We ran r2SCAN+rVV10 on the reaction O-H* + SiH3(NiPr2) → O-SiH2(NiPr2)* + H2 (first ligand exchange) on a-SiO2 surface with an areal OH density of 4.1 × 10¹⁴ cm⁻² (simulation cell of area 1.45 nm²) (remark: one patch of a glass that a learned potential made) and found that its highest occupied level of the slab relative to the vacuum level after the reaction and removal of any gaseous product is -5.85 eV, its position of the reacted slab's lowest empty electronic state relative to E_vac after release of any product gas is -1.80 eV and its difference in surface-normal dipole per cell, reacted surface without any gaseous product minus the step's starting surface (positive towards the vacuum) is 0.09 e Å.
When an isolated neutral N–W atom pair (head-on impact, CM-frame energies, lowest electronic state obtained) is calculated with scalar-relativistic Hartree-Fock (remark: not checked against measurements), the minimum interatomic separation R_min in a collision at 300 eV is 0.663 Å, the minimum interatomic separation R_min in a collision at 1000 eV is 0.4598 Å and the minimum interatomic separation R_min in a collision at 3000 eV is 0.3097 Å.
When a rocksalt MgO/BeO (001) superlattice (P4/nmm phase, stress-free 2/2 cation-layer sequence, a ≤ b along the pseudocubic axes) is calculated with PBEsol (remark: not checked against measurements; the rock-salt cell is probably only metastable; the structure is a saddle, not a minimum), the unit cell parameter a is 4.057 Å, the b lattice parameter is 4.057 Å, the c lattice parameter is 3.806 Å and the volume per f.u. is 15.66 Å3.
When Y-doped monoclinic ZrO2 (P21/c) with Y on 6.25% of cation sites and charge-compensating vacancies on 1.56% of O sites (in-plane lattice fixed to the polar phase's (001) plane at 0% biaxial strain, most stable orientation of this phase, one Zr30Y2O63 special quasirandom structure) is calculated with LDA (remark: not checked against measurements), the shortest axis of the pseudocubic unit cell is 5.032 Å, the intermediate pseudocubic lattice parameter is 5.220 Å and the longest cell edge in the pseudocubic setting is 5.266 Å.